Computed values

Within r2SCAN ΔSCF on r2SCAN+rVV10 geometries, a C atom (in C2H6Al; bonded to 3 H and Al; one of 2 alike) of reacted AlMe3 (split into C2H6Al (on O) and CH3 (on Al)) on Al2O3 (amorphous, 7.2 surface OH per nm²) (coverage 0.90 × 10¹⁴ cm⁻²) (remark: not checked against measurements; one small patch, and a learned potential made the glass; the surface is metastable, as it has a lower form; other products may be lower) is found to have a C 1s XPS chemical shift vs. gas-phase Al(CH3)3 (its C bonded to 3 H and Al) of -1.43 eV, an initial-state term of the carbon 1s core-level shift (CLS), taking carbon bonded to 3 H and Al in an isolated Al(CH₃)₃ molecule as zero of -0.60 eV and a final-state (screening) part of the C 1s shift (relative to C bonded to 3 H and Al in gaseous AlMe3) of -0.83 eV.
A C atom (bonded to 1 H at 1.10 Å and 3 Si at 1.92 to 2.15 Å; 2.2 Å from the defect's centre; 0.9 Å into the amorphous SiO2 from the interface at the Si face (0001) of 4H-SiC) at an O vacancy (charge +2; 2.0 Å into the amorphous SiO2 from the interface at the Si face (0001) of 4H-SiC) in a stack of nitrided SiO2 on the (0001) and (000-1) faces of 4H-SiC was studied in HSE06 ΔSCF (remark: atoms' shifts narrowly missed their lab check; one small model of the interface; atoms move off their sites; includes this model's interface dipole), where its C 1s BE shift (reference: mean peak position inside defect-free 4H-SiC) equals 1.42 eV.
A substitutional carbon impurity paired with a substitutional sulfur impurity in elemental silicon-I (charge 0, atom: C with 3 Si at 1.86 to 1.87 Å, part of the defect) was studied in HSE06 ΔSCF on r2SCAN geometries (remark: such values missed their lab check; one k-point can split like atoms by about 0.3 eV), where its C 1s core-level binding energy shift relative to substitutional C on the Si site in charge state 0 equals -2.08 eV.
A C atom (in C3H8ClOSi; bonded to 2 H, C and Si) of the adsorbed product of the step O-Si(nPr)Cl2* + H2O → O-Si(nPr)Cl(OH)* + HCl (earlier: Si(nPr)Cl3 binds at O-H and loses Cl as HCl) on (101) face of alpha-cristobalite SiO2 carrying 4.9 hydroxyls per square nanometre as single silanols (coverage 0.61 × 10¹⁴ cm⁻²) was studied in HSE06 ΔSCF on r2SCAN+rVV10 geometries (remark: not checked against measurements; the product may have lower forms), where its core-level C 1s binding-energy shift (relative to C bonded to 2 H, C and Si in gaseous Si(nPr)Cl3) equals -0.67 eV.
Within r2SCAN ΔSCF on r2SCAN+rVV10 geometries, a C atom (bonded to H, N and C, and to 2 Mo of the surface) of intact adsorbed pyridine on bare Mo(110) (coverage 0.89 per nm²) (remark: not checked against measurements) is found to have a core-level C 1s binding-energy shift (relative to C bonded to H, N and C in gaseous pyridine, after adding the adsorbate-free surface's work function) of -1.59 eV, an initial-state part of the C 1s shift (relative to C bonded to H, N and C in gaseous pyridine, after adding the adsorbate-free surface's work function) of 1.58 eV and a final-state (screening) part of the C 1s shift (relative to C bonded to H, N and C in gaseous pyridine, after adding the adsorbate-free surface's work function) of -3.17 eV.
Within PBEsol ΔSCF on r2SCAN+rVV10 geometries, a C atom (bonded to 3 H and C; one of 2 alike) of intact adsorbed SiH3(NEt2) on bare NiAl(110) (coverage 1.08 per nm²) (remark: not checked against measurements; the hole is probably overscreened in this small cell) is found to have a core-level C 1s binding-energy shift (relative to C bonded to 3 H and C in gaseous SiH3(NEt2), after adding the adsorbate-free surface's work function) of -0.68 eV.
A C atom (bonded to 3 H and O; one of 4 alike) of intact adsorbed Hf(OMe)4 on clean Cu(111) surface (coverage 1.14 × 10¹⁴ cm⁻²) was studied in r2SCAN ΔSCF on r2SCAN+rVV10 geometries (remark: not checked against measurements), where its core-level C 1s binding-energy shift (relative to C bonded to 3 H and O in gaseous Hf(OMe)4, after adding the adsorbate-free surface's work function) equals -0.85 eV, its initial-state part of the C 1s shift (relative to C bonded to 3 H and O in gaseous Hf(OMe)4, after adding the adsorbate-free surface's work function) equals 0.94 eV and its final-state (screening) part of the C 1s shift (relative to C bonded to 3 H and O in gaseous Hf(OMe)4, after adding the adsorbate-free surface's work function) equals -1.79 eV.
A C atom (bonded to 3 H and Al; one of 2 alike) of intact adsorbed AlHMe2 on (0001) face of beta-Si3N4 bearing 6.0 NH2 and 6.0 NH species per square nanometre (coverage 0.67 × 10¹⁴ cm⁻²) was studied in PBEsol ΔSCF on r2SCAN+rVV10 geometries (remark: not checked against measurements), where its core-level C 1s binding-energy shift (relative to C bonded to 3 H and Al in gaseous AlHMe2) equals -2.52 eV.
A C atom (in C2H6NSi; bonded to 3 H and N; one of 2 alike) of reacted SiH3(NMe2) (split into C2H6NSi (on Ru) and 3 × H (on Ru)) on clean Ru(0001) surface (coverage 0.99 × 10¹⁴ cm⁻²) was studied in RPBE ΔSCF on r2SCAN+rVV10 geometries (remark: not checked against measurements; other products may be lower; the hole is probably overscreened in this small cell; a charge-transfer final state, so the main line may lie higher), where its core-level C 1s binding-energy shift (relative to C bonded to 3 H and N in gaseous SiH3(NMe2), after adding the adsorbate-free surface's work function) equals -0.79 eV.
A C atom (bonded to H and 2 C) of intact adsorbed acetylacetone (enol) on hydroxylated monoclinic HfO2(-111), with 2.3 terminal OH and 2.3 bridging OH per nm² (coverage 0.76 per nm²) was studied in HSE06 ΔSCF on r2SCAN+rVV10 geometries (remark: not checked against measurements; at best metastable, as a reacted form is lower; a bond of the surface opens), where its C 1s XPS chemical shift vs. C bonded to H and 2 C in the free acetylacetone (Hacac) molecule equals -1.30 eV.
A C atom (in C2H5S, which has no bond to the surface; bonded to 2 H, C and S) of the adsorbed product of the step OH* + EtSH → SEt* + H2O on hydroxylated (111) surface of MgO with a bridging OH coverage of 13.1 nm⁻² (coverage 1.09 × 10¹⁴ cm⁻²) was studied in PBEsol ΔSCF on r2SCAN+rVV10 geometries (remark: not checked against measurements; the product may have lower forms), where its core-level C 1s binding-energy shift (relative to C bonded to 2 H, C and S in gaseous EtSH) equals -3.31 eV.
A C atom (in C10H9Ru; bonded to H and 2 C, and to Ru of the surface) of reacted RuCp2 (split into C10H9Ru (on Al and Ru) and H (on Ru)) on bare RuAl(110) (coverage 1.00 per nm²) was studied in r2SCAN ΔSCF on r2SCAN+rVV10 geometries (remark: not checked against measurements; other products may be lower), where its C 1s core-level shift relative to C bonded to H, 2 C and Ru in gas-phase RuCp2 (adsorbate-free surface's work function added) equals -1.49 eV, its initial-state part of the C 1s shift (relative to C bonded to H, 2 C and Ru in gaseous RuCp2, after adding the adsorbate-free surface's work function) equals 1.08 eV and its final-state (screening) part of the C 1s shift (relative to C bonded to H, 2 C and Ru in gaseous RuCp2, after adding the adsorbate-free surface's work function) equals -2.57 eV.
Within r2SCAN ΔSCF on r2SCAN+rVV10 geometries, a C atom (in C3H8AlO2; bonded to H, O and 2 C) of the adsorbed product of the step O-AlMe(OiPr)* + H2O → O-Al(OH)(OiPr)* + CH4 (earlier: AlMe2(OiPr) monomer binds at O-H and loses Me as CH4) on InGaZnO4 (amorphous, 6.9 surface OH per nm²) (coverage 0.86 × 10¹⁴ cm⁻²) (remark: not checked against measurements; one small patch, and a learned potential made the glass; the surface is metastable, as it has a lower form; the product may have lower forms) is found to have a C 1s CLS (zero at C attached to H, O and 2 C in gas-phase Me2AlOiPr) of -0.43 eV, an initial-state part of the C 1s shift (relative to C bonded to H, O and 2 C in gaseous AlMe2(OiPr)) of 0.51 eV and a final-state (screening) part of the C 1s shift (relative to C bonded to H, O and 2 C in gaseous AlMe2(OiPr)) of -0.94 eV.
A C atom (in C6H7; bonded to H and 2 C, and to Ti of the surface; one of 4 alike) of reacted Pt(MeCp)Me3 (split into C3H9Pt (on Si and Ti) and C6H7 (on Ti)) on clean (001)-oriented C54 TiSi2 surface (coverage 0.64 × 10¹⁴ cm⁻²) was studied in r2SCAN ΔSCF on r2SCAN+rVV10 geometries (remark: not checked against measurements; the thin slab distorts; the surface is metastable, as it has a lower form; other products may be lower), where its core-level C 1s binding-energy shift (relative to C bonded to H, 2 C and Pt in gaseous Pt(MeCp)Me3, 1.41, 1.43 and 2.33 Å from its heavy neighbours, after adding the adsorbate-free surface's work function) equals -2.09 eV, its initial-state part of the C 1s shift (relative to C bonded to H, 2 C and Pt in gaseous Pt(MeCp)Me3, 1.41, 1.43 and 2.33 Å from its heavy neighbours, after adding the adsorbate-free surface's work function) equals -0.02 eV and its final-state (screening) part of the C 1s shift (relative to C bonded to H, 2 C and Pt in gaseous Pt(MeCp)Me3, 1.41, 1.43 and 2.33 Å from its heavy neighbours, after adding the adsorbate-free surface's work function) equals -2.07 eV.
Within r2SCAN ΔSCF on r2SCAN+rVV10 geometries, a C atom (bonded to H and 2 C, and to Ta of the surface) of intact adsorbed acetylacetone (enol) on clean c-TaN(100) with a distorted structure (coverage 0.65 × 10¹⁴ cm⁻²) (remark: not checked against measurements; the thin slab distorts; the surface is metastable, as it has a lower form; the slab is probably too thin, so it may be 0.4 eV off; at best metastable, as a reacted form is lower) is found to have a core-level C 1s binding-energy shift (relative to C bonded to H and 2 C in gaseous Hacac, after adding the adsorbate-free surface's work function) of -2.11 eV, an initial-state part of the C 1s shift (relative to C bonded to H and 2 C in gaseous Hacac, after adding the adsorbate-free surface's work function) of 0.54 eV and a final-state (screening) part of the C 1s shift (relative to C bonded to H and 2 C in gaseous Hacac, after adding the adsorbate-free surface's work function) of -2.65 eV.